DFT results

Q: What does r2SCAN give for MoReB [#69]?
A: The first-step iron uptake by weight of starting material is 8.3 %.